| compound | system | method | remark | minimum segregation energy over all sites, relative to an interstitial site in bulk Cu (negative if bound) [eV] |
|---|---|---|---|---|
| B-doped Cu Σ5 (210)[001] symmetric tilt grain boundary (fcc) | one solute atom per 0.86 nm² | r²SCAN | this method missed its lab check | -1.61 |